At the r2SCAN level, Mo substituting for Si at the (114)[1-10] symmetric tilt grain boundary in C11b MoSi2 (most stable site, one antisite atom per 0.81 nm²) shows a shortest Mo-Si bond length at the antisite atom of 2.29 Å, a shortest Mo-Mo bond length at the antisite atom of 2.64 Å, a Mo antisite Bader charge of -0.04 e, a local magnetic moment (Hirshfeld) on the Mo antisite atom of 0.00 Bohr magnetons and a Voronoi atomic volume of the antisite Mo atom of 13.7 Å^3.